Task: estimate the r2SCAN+rVV10 result for MoHfSr2O6 (No. 225).
Answer: calculated energy gap 0.0 eV

Q: What does HSE06 give for Mg4La4N4SO3 (Cm) (+4.5% biaxial strain in the (001) plane)?
A: The calculated E_g^dir is 1.899 eV, the E(ε) − E(0) is 21.22 meV atom⁻¹ and the avg. in-plane stress (+ = tension) is 4.271 GPa.

Task: estimate the MS-PBEl result for Pt2WS4Se2 (No. 156).
Answer: reflectance (589 nm) 37.90 %, n(589 nm) 3.434, extinction coefficient at 589 nm 1.568, n(193 nm) 2.293 and extinction coefficient at 193 nm 1.762

Task: estimate the PBEsol result for ordered Zr0.5Ti0.5WC2 (No. 12).
Answer: volume per atom 11 Å^3/atom

Q: What does r2SCAN give for TaPt2Ni (I4/mmm) (+3% uniaxial strain along [001])?
A: The a-axis length is 3.820 angstrom, the lattice parameter c is 8.034 angstrom, the ρ_calc is 17.84 g/cm³, the mean nearest-neighbor separation is 2.701 angstrom, the shortest Ni nearest-neighbour distance is 2.701 angstrom and the longest center-to-vertex distance in the Ni coordination polyhedron is 2.772 angstrom.

Q: What does r2SCAN give for V3WP4O20 (P2)?
A: The highest spin magnetic moment among all atomic sites is 0.540 Bohr magnetons.

Task: estimate the HSE12s result for ZnCu2Ag6 (No. 69).
Answer: calculated energy gap 0.0 eV

Task: estimate the PBEsol result for Hf3Zr2TaN6 (P3m1).
Answer: enthalpy of formation -1.8 eV per atom